crystal  case  functional  remark  result
Sc-doped wurtzite AlN with Sc on 27.1% of cation sites  (0001) film at 0% biaxial strain, one quasi-random Al35Sc13N48 cell, single domain  LDA  not checked against measurements  stiffness coefficient C11 323 GPa; stiffness coefficient C12 155 GPa; stiffness coefficient C13 138 GPa; stiffness coefficient C33 222 GPa; stiffness coefficient C44 102 GPa
O adlayer on the Al-terminated Al₃Ta(110) surface  1.4 nm² cell  rev-vdW-DF2  not checked against measurements; the surface itself rearranges; at best metastable in rev-vdW-DF2; may be far too high, as forms that rebuild the surface were set aside  ΔEf per adsorbate at 22.2 nm^-2 vs. O₂(g), mean -4.15 eV
bond scission of adsorbed PF₂O that gives PF₂* and O* on molybdenum (110)  -  optB88-vdW//rev-vdW-DF2  the same calculation in rev-vdW-DF2 missed its lab check  forward activation barrier from the adsorbed reactant 0.55 eV
wurtzite GaN  vacancy–Ca complex (Va(N)–Ca(Ga)), net spin 1 μB at charge +1 and 0 μB at charge 0  HISS  such barriers missed their lab check, and real ones can be far lower  classical thermal barrier for electron capture from the 1D configuration-coordinate model, starting charge state +1 0.73 eV; Marcus-theory energy barrier to electron capture, initial charge +1 0.69 eV; Marcus-theory energy barrier to hole capture, initial charge 0 0.03 eV
reaction Ru(Me-amd)* + H* → Ru* + HMe-amd* on Ru(0001)  HMe-amd: N,N'-dimethylacetamidine, Me-amd: N,N'-dimethylacetamidinate  rev-vdW-DF2  this method puts whole depositions too far uphill  reaction energy for separately adsorbed reactants and products 0.13 eV
reaction tmeda* → CH3N(CH2)CH2CH2N(CH3)CH3* + H* on Co/Si-terminated CoSi(100)  tmeda: tetramethylethylenediamine  optB88-vdW//rev-vdW-DF2  the same calculation in rev-vdW-DF2 missed its lab check  forward activation barrier from the adsorbed reactant 0.88 eV; ETS − E(gas-phase reactant) -1.23 eV
In-Ga-Zn oxide (amorphous, 5:1:6 metal atomic ratio)  In atom (neighbours O at 2.10, 2.13, 2.17, 2.20 and 2.22 Å; nearest metal Zn at 2.99 Å; 2.16 Å from the defect) at an O vacancy holding one H (charge 0; as H on metal; the missing O was bonded to 1 In and 3 Zn; nearest metals Zn at 1.9 Å, Zn at 2.0 Å, In at 2.2 Å, Zn at 2.2 Å and Zn at 3.1 Å)  LAK on r2SCAN geometries  not checked against measurements; a learned potential made the glass; it may ionize in a larger cell; the isotropic part lacks core polarization; this form is never the stable one in HSE06  isotropic hyperfine parameter a for In-115 116 MHz; smallest-magnitude principal value of the ¹¹⁵In hyperfine tensor 110 MHz; middle eigenvalue of the In-115 hyperfine matrix (ordered by magnitude) 111 MHz; principal value of A(¹¹⁵In) with the largest magnitude 127 MHz
tetragonal polymorph of HfO₂ (P42/nmc) with 12.5% of its cation sites taken by Y and 12.5% by Ta  stress-free, one quasi-random Hf24Y4Ta4O64 cell  HSE06  not checked against measurements; the tetragonal cell is distorted, and is tetragonal only on average  direction-averaged optical permittivity 4.45
gas-phase dissociation SiMe2(SiMe3) → SiMe2 + SiMe3  -  CCSD(T)//ωB97X-D3(BJ)  not checked against measurements  ΔE_diss(0 K) 2.35 eV
amorphous Si3N4 with 4.3 NH2 and 4.3 NH per nm²  reaction Ru(tmm)(CO)3 → Ru(tmm)(CO)2* + CO (Ru(tmm)(CO)3 = tricarbonyl(trimethylenemethane)ruthenium) at a full inhibitor layer of acetylacetone (enol) (bound by Hacac + NH2* → C5H7O2* + NH3; 3.4 per nm²), 1.16 nm² cell  optB88-vdW//r2SCAN+rVV10  not checked against measurements; from a constrained structure, not a true saddle; its edge-sharing tetrahedra may be unusually reactive; one patch of a glass that a learned potential made; the slab has a lower form  transition-state level, with the zero of energy at the separated reactants 5.75 eV; activation energy Ea referenced to the adsorbed state 6.39 eV; ETS(inhibited) − ETS(uninhibited), each at its best site 5.04 eV
hydroxylated rutile SnO2(110), with 4.7 terminal OH and 4.7 bridging OH per nm²  band of the Sn-O stretch of OH bonded to Sn (mixed with the torsion of OH bonded to Sn; 6 modes per cell), 1.3 nm² cell  PBEsol  not checked against measurements; rough, from few k-points  total in-plane IR intensity per cell (both components added) 40 km/mol
the gas-phase dissociative ionization e⁻ + ScF → Sc + F⁺ + 2 e⁻  -  B2GP-PLYP-D3(BJ)//ωB97X-D3(BJ)  not checked against measurements  thermochemical threshold at 0 K 23.49 eV